r2SCAN+rVV10 gives a surface Pd atom (bonded to 9 Pd, and to N of the adsorbate; 0.1 Å above the adsorbate-free surface's top heavy atom; one of 4 alike) beside the adsorbed product of the step N2H4 → NH2* + NH2* (N2H4 dissociates at its N-N bond) on pristine Pd(111) (coverage 0.95 per nm²) (remark: the product may have lower forms) a shortest bond length Pd-Pd of 2.71 Å, a longest bond length Pd-Pd of 2.86 Å and a bond length Pd-N (to the adsorbate) of 2.05 Å. LAK on r2SCAN geometries gives an O atom (bonded to 3 In; 3.89 Å from the defect) at an O vacancy with one H 3.2 Å away (charge -1; as H on metal; the missing O was bonded to 1 In, 1 Ga and 2 Zn; the metals nearest to the vacant site are Ga at 1.5 Å, In at 1.9 Å, Zn at 2.2 Å, In at 3.0 Å and In at 3.6 Å) in amorphous multicomponent oxide with In, Ga and Zn cations in a mole ratio of 2:1:2 (remark: such values missed their lab check; a learned potential made the glass; metals trap two of the electrons, and in HSE06 such forms are almost never as stable as charge +1) a quadrupole coupling C_Q of ¹⁷O of 4.40 MHz. HSE06 ΔSCF on r2SCAN geometries predicts that Cl substituting for C complexed with P substituting for C (ClC–PC) in 4H-SiC (4H polytype, charge 0, on the C site with 4 Si at 1.88 to 1.90 Å and the C site with 4 Si at 1.89 Å, atom: Si with 2 C at 1.81 Å, 1 P at 2.10 Å and 2 Si at 2.42 to 2.43 Å, 2.1 Å from the defect) (remark: such values missed their lab check; the frozen core may make Si's shifts 10 to 20% too large) has a core-level Si 2p binding-energy shift (relative to the same site in the perfect crystal) of -1.28 eV and a core-level Si 2p binding-energy shift (relative to the mean over Si's sites in the perfect crystal) of -1.26 eV. LC-ωPBE-D3(BJ)/SMD//B3LYP-D4 predicts that the aqueous cleavage of the Si-O bond of Si(C(CH3)3)(CH3)2-OSiH3 (a cluster model of a silylated oxide or low-k film) by acid hydrolysis with H3O⁺ (3 further explicit waters, etchant at 1 mol/L, direct path with no adduct) (remark: this method missed its lab check; the change with temperature is unreliable; probably too high, as the hydronium must stay beside the bond) has a log10 of the Eyring rate per bond in s⁻¹ (80 °C, 1 mol/L of etchant) of -5.6 and a log10 of the Eyring rate per bond in s⁻¹ (160 °C, 1 mol/L of etchant) of -3.9. optB88-vdW//rev-vdW-DF2 predicts that HCl dissociation (HCl* → Cl* + H*) on Al/Ir-terminated IrAl(110) carrying 7.8 preadsorbed Cl per square nanometre (1.02 nm² cell) (remark: the same calculation in rev-vdW-DF2 missed its lab check on clean surfaces' barriers; the layer rearranges into a higher form than its reference, and a lower one may exist; the barrier may be too high, as the path starts above the reactants' lowest state) has a reverse activation barrier from the separately adsorbed products of 0.82 eV. PBEsol on HSE06 geometries gives Fe on Ga's site next to Ge on Ga's site in wurtzite GaN (P63mc) (charge 0, spin 2, about C1 symmetry, nucleus: Ga with 4 N at 1.92 to 1.96 Å, 3.15 Å from the atom with the most spin, the lower in isotropic coupling's size of 2 such) (remark: the isotropic part lacks core polarization) an isotropic ⁶⁹Ga hyperfine coupling a of 14.1 MHz and an axial ⁶⁹Ga hyperfine coupling b (A∥ = a + 2b) of 0.90 MHz. r2SCAN on HSE06 geometries predicts that Si on B's site next to a vacancy of N in BN (F-43m) (charge +1, spin 1/2, about Cs symmetry, nucleus: B with 4 N at 1.54 to 1.57 Å, 2.54 Å from the atom with the most spin, mean of 2 alike) has a quadrupole coupling eQVzz/h of ¹¹B of -0.27 MHz and a net spin on the atom (in its Voronoi cell) of 0.004 electrons. G0W0@ωB97X-D3(BJ)//ωB97X-D3(BJ) gives gaseous AlCl2(SMe) (name: dichloro(methanethiolato)aluminium) a binding energy of occupied level 1 (counted from the highest, with levels of like energy grouped) of 9.9 eV. DD-r2SCAN predicts that Sc substituting for Hf complexed with Ta substituting for Hf (ScHf–TaHf) in HfO2 (#29) (in its lowest form at each charge) (remark: not checked against measurements) has a lowest principal value of the elastic dipole (positive if it expands the crystal) (charge 0) of -5.4 eV, a middle principal value of the elastic dipole (positive if it expands the crystal) (charge 0) of -4.5 eV and a highest principal value of the elastic dipole (positive if it expands the crystal) (charge 0) of -3.1 eV. binary-encounter-Bethe (BEB) theory on G0W0 levels//ωB97X-D3(BJ) gives gaseous Cu(OMe)2 (name: dimethoxocopper) (remark: not checked against measurements) a total electron-impact ionization cross section at 10 eV of 0.0379 Å², a total electron-impact ionization cross section at 12 eV of 0.516 Å², a total electron-impact ionization cross section at 15 eV of 1.58 Å², a total electron-impact ionization cross section at 20 eV of 4.10 Å², a total electron-impact ionization cross section at 30 eV of 7.90 Å² and a total electron-impact ionization cross section at 50 eV of 11.6 Å². HSE06 on r2SCAN geometries predicts that an In atom (bonded to 6 O at 2.13 to 2.52 Å) in amorphous In-Ga-Zn oxide (In:Ga:Zn = 3:2:1) (defect-free, quenched sample 5) (remark: such values missed their lab check, which had only other elements; a learned potential made the glass) has a quadrupole coupling C_Q of ¹¹⁵In of -85 MHz. LDA predicts that rutile TiO2 with 1 In for Ti and 1 Ta for Ti in 16 formula units (lowest arrangement found, stress-free, space group Cm, the ideal rutile cell's axes a ≤ b) (remark: not checked against measurements; the rutile cell can't hold a distortion that may lower it) has a lattice constant a of 4.584 Å, a lattice constant b of 4.584 Å, a lattice constant c of 2.948 Å, a volume per formula unit of 30.97 Å³ and a largest deviation of a cell angle from 90° of 0.1 degrees. RPBE on rescaled r2SCAN geometries predicts that a freestanding NW (wire axis ∥ [0001], D = 0.79 nm) of Ti (#194) (13 atoms per repeat) (remark: partly reconstructed from the ideal cut; a lower magnetic state may have been missed) has a density of states at the Fermi level of 0.800 states/(eV atom). HSE06 (relaxed in HSE06) predicts that interstitial H in amorphous In-Sn-O with an In/Sn atomic ratio of 5/1 (remark: a learned potential made the glass; not checked against measurements; the RPA puts such levels lower in energy) has a standard deviation over sites of the transition level (+1/-1, counting only the hydride at -1) of 0.23 eV. HSE06 ΔSCF on r2SCAN+rVV10 geometries gives a B atom (in B2H6; bonded to 3 H, and to O of the surface) of reacted B2H6 (rearranged) on La2O3(0001) (hexagonal phase, clean surface) (coverage 0.83 per nm²) (remark: not checked against measurements; other products may be lower; a little less sure, as it converged slowly) a core-level B 1s binding-energy shift (relative to B bonded to 4 H and B in gaseous B2H6) of -2.22 eV. harmonic transition-state theory on r2SCAN+rVV10//rev-vdW-DF2 gives H2 dissociation (H2* → 2 H*) on Mo(110) with 1.7 preadsorbed acac ligands per nm² (1.75 nm² cell, acac: acetylacetonate) (remark: the same calculation in rev-vdW-DF2 missed its lab check on clean surfaces' barriers; the search may have missed a lower arrangement of the layer) a log10 of the forward rate constant in s⁻¹ (200 °C) of 12.6, a log10 of the forward rate constant in s⁻¹ (300 °C) of 12.7, a log10 of the forward rate constant in s⁻¹ (400 °C) of 12.8, a log10 of the backward rate constant in s⁻¹ (300 °C, per site at unit coverages) of 1.8 and a log10 of the reaction probability per collision from the gas (300 °C, if the layer doesn't block it) of 0.0. rev-vdW-DF2 gives an adlayer of cod on Al/Cu-terminated η2-CuAl(001) (axes b < c < a) (1.48 nm² cell, cod: 1,5-cyclooctadiene) (remark: a forced packing, past saturation) a work function (3.4 per nm²) of 4.44 eV, a mean Bader charge per adsorbate (3.4 per nm²) of -1.07 e, a work function (4.1 per nm²) of 4.10 eV and a mean Bader charge per adsorbate (4.1 per nm²) of -0.87 e. r2SCAN+rVV10 gives an isolated Co adatom on Cu(111) covered with 0.25 ML of I (remark: the added element's arrangement is assumed) a distance to the nearest Cu atom (at the easiest hop's saddle) of 2.41 Å, a height above the clean surface's outermost atom (at the easiest hop's saddle) of -0.30 Å, a Bader charge (at the easiest hop's saddle) of 0.47 e and a magnitude of its Hirshfeld spin moment (at the easiest hop's saddle) of 1.95 μB. r2SCAN gives an O atom (neighbours In at 2.05 Å (which has 5 O), Zn at 2.05 Å (4 O), Zn at 2.06 Å (4 O), In at 2.16 Å (5 O); 2.5 Å from the defect) at an O vacancy (charge +2; the missing O was bonded to 2 In and 2 Zn; nearest metals In at 2.3 Å, In at 2.5 Å, Zn at 2.5 Å, Zn at 2.7 Å and Zn at 2.8 Å) in amorphous multicomponent oxide with In, Ga and Zn cations in a mole ratio of 5:1:3 (remark: not checked against measurements; a learned potential made the glass; includes a lasting rearrangement of the glass; without the cell's charged background, about 0.2 eV higher per unit of positive charge; with the core hole its sign may differ) an initial-state O 1s binding-energy shift (relative to its element's mean in the defect-free film) of 0.95 eV and an initial-state O 1s binding-energy shift (relative to the same atom without the defect) of 1.33 eV. HSE06 on r2SCAN geometries gives interstitially incorporated Rh in amorphous Ga2O3 (charge +2, Fermi level at mid-gap, mean over cells' lowest sites) (remark: not checked against measurements; a learned potential made the glass) a solution energy (against a free Rh atom) of -4.80 eV. r2SCAN on r2SCAN+rVV10 geometries gives an unsupported 6-cation-layer HfO2 (-111) slab cleaved from the monoclinic P21/c phase (with 2 H2O taken up on each face, doped with 1 Al for Hf and 1 interstitial H per 44 Å² cell, dopants in the second cation layer) (remark: not checked against measurements; sensitive to the arrangement of H) a change on doping in the vacuum-level step (face near the dopants minus far face) of -0.13 eV. a mean-field microkinetic model on rev-vdW-DF2 (worse than guessing on published processes) predicts that the thermal ALD sequence Ni(CH2CHCH2)2 → SiH4 → H2 for NiSi on NiSi(010) with mixed Ni/Si termination, axes b < a < c (doses: 10 Pa for 2 s then 100 Pa for 10 s then 100 Pa for 10 s, with 5 s purges) (remark: this model missed its lab check; growth from the precursor alone may be false; the precursor already loosens a ligand as it lands; the model has no sink for the precursor's carbon, so any that stays limits growth; saturation is unsure, as dense layers rebuild the surface; by-products leave only because the model's crowding weakens their binding; unlimited, CVD-like growth from an endless supply of gas, off the film's composition, with solid C favoured) has a net Ni growth per cycle (300 °C) of 140 atoms/nm², a net Si growth per cycle (300 °C) of 280 atoms/nm², a net Ni growth per cycle (400 °C) of 12000 atoms/nm² and a net Si growth per cycle (400 °C) of 24000 atoms/nm². r2SCAN+rVV10 gives the reaction Si-C + HCl → Si-Cl + H-C of one molecule with one Si-C bond in hydrogenated amorphous silicon carbon nitride (SiCN:H) with 21 at.% H (model composition Si46N32C26H28) (at one 1.94 Å bond picked for a low transition state, with the attacked Si bonded to 2 N and 2 C, and the leaving C to 4 Si at angles of 85°, 91° and 134° to the bond, with the molecule beside it, before it reacts) (remark: the glass is a bond-switching model) a Bader charge of the attacked Si of 2.92 e, a Bader charge of the leaving C of -2.85 e, a Bader charge of the molecule's Cl of -0.49 e and a Bader charge of the transferred H of 0.40 e. LAK on r2SCAN geometries predicts that a Ga atom (neighbours O at 1.86, 1.90, 1.91 and 1.99 Å; H at 1.63 Å; nearest metal Ga at 3.00 Å; 1.63 Å from the defect) at an O vacancy with one H 2.9 Å away (charge -1; as H on metal; the missing O was bonded to 2 In and 2 Ga; the metals nearest to the vacant site are Zn at 0.9 Å, In at 2.2 Å, In at 2.4 Å, Ga at 2.6 Å and Zn at 3.4 Å) in amorphous multicomponent oxide with In, Ga and Zn cations in a mole ratio of 2:3:1 (remark: such values missed their lab check; a learned potential made the glass; metals trap two of the electrons, and in HSE06 such forms are almost never as stable as charge +1) has a quadrupole coupling C_Q of ⁷¹Ga of 10.8 MHz and a field-gradient asymmetry η of 0.86. r2SCAN with HSE06 band edges gives Ce substituting for Ga (CeGa) in α-Ga2O3 (with the pure elements as reservoirs) (remark: not checked against measurements) a formation energy with Fermi level in mid gap of -3.11 eV and a most stable charge with Fermi level in mid gap of 1 e. harmonic transition-state theory on rev-vdW-DF2 predicts that CCCHCO* → CHCC* + CO* on Rh(100) (remark: this method missed its lab check on barriers) has a log10 of the forward rate constant in s⁻¹ (200 °C) of 7.9, a log10 of the forward rate constant in s⁻¹ (300 °C) of 8.8, a log10 of the forward rate constant in s⁻¹ (400 °C) of 9.4 and a log10 of the backward rate constant in s⁻¹ (300 °C, per site at unit coverages) of 4.3. ωB97M-V/SMD//B3LYP-D4 with 12 explicit outer waters plus a DLPNO-CCSD(T) correction found without them gives the aqueous equilibrium [NbO(O2)2(H2O)2]⁻ + H2O2 ⇌ [Nb(O2)3(H2O)2]⁻ + H2O (ligand, in any protonation state: peroxide) (remark: not checked against measurements, and ωB97M-V/SMD's mean absolute error on binding constants is 2.5 log units) a log10 of the equilibrium constant at 25 °C of 3.8. rev-vdW-DF2 gives atomic H adsorbed on Ru/Si-terminated CsCl-type RuSi(110) precovered with 2.1 tmm per nm² (0.97 nm² cell, tmm: trimethylenemethane) (remark: this method missed its lab check on clean surfaces) a formation energy (against H2(g)) of -0.29 eV and a change in adsorption energy from the clean surface (positive if weaker) of -0.07 eV. r2SCAN gives Ga substituting for Al complexed with N substituting for O (GaAl–NO) in theta-Al2O3 (in its lowest form at each charge) (remark: not checked against measurements) a lowest principal value of the elastic dipole (positive if it expands the crystal) (charge -1, Fermi level at the valence band top) of 6.3 eV, a middle principal value of the elastic dipole (positive if it expands the crystal) (charge -1, Fermi level at the valence band top) of 7.5 eV and a highest principal value of the elastic dipole (positive if it expands the crystal) (charge -1, Fermi level at the valence band top) of 8.5 eV. HSE06+D3(BJ) + transition-state theory with a kT/h prefactor gives a non-defective O atom near the interface of amorphous Al2O3 on SnO(001) (2.6 Å into the amorphous Al2O3 from interface 2, total charge +1, reaction: O-H → H on another O, sought towards the channel's middle) (remark: one path at one site in one model; not checked against measurements) a log10 of the zero-point-corrected reverse rate per second (at 125 °C) of -1.3 and a log10 of the zero-point-corrected reverse rate per second (at 400 °C) of 4.8. binary-encounter-Bethe (BEB) theory on G0W0 levels//ωB97X-D3(BJ) gives gaseous Sc(NH2)(OiPr)2 (name: amidodiisopropoxoscandium) (remark: not checked against measurements) an electron-impact ionization rate coefficient (Maxwellian electrons, kT = 2 eV) of 7e-16 m³/s, an electron-impact ionization rate coefficient (Maxwellian electrons, kT = 3 eV) of 5.6e-15 m³/s, an electron-impact ionization rate coefficient (Maxwellian electrons, kT = 5 eV) of 3.7e-14 m³/s and an electron-impact ionization rate coefficient (Maxwellian electrons, kT = 10 eV) of 1.9e-13 m³/s. r2SCAN+rVV10 gives a surface Ta atom (bonded to 10 Ta, and to 2 O of the adsorbate; level with the adsorbate-free surface's top heavy atom) beside intact adsorbed hexafluoroacetylacetone (enol) on bare Ta(110) (coverage 0.81 per nm²) a shortest bond length Ta-Ta of 2.74 Å, a longest bond length Ta-Ta of 3.58 Å, a shortest bond length Ta-O (to the adsorbate) of 2.13 Å and a longest bond length Ta-O (to the adsorbate) of 2.30 Å.